Formula, Symmetry, Theory, Compression modulus [GPa]
yttrium tritelluride, #63, r2SCAN+rVV10, 46